{"formula": "MnC2O6", "sg": "R-3", "xc": "r2SCAN+rVV10", "net magnetic moment [μB/atom]": 0.33}
{"formula": "tetragonal strontium hafnate", "sg": "I4/mcm", "case": "Ta_{Hf} defect, 25% Ta-doped", "xc": "AM05", "remark": "doubtful", "calculated widest gap near the Fermi level [eV]": 3.483, "experiment": "undoped SrHfO3 (cubic perovskite, Pm-3m): band gap 6.1 eV"}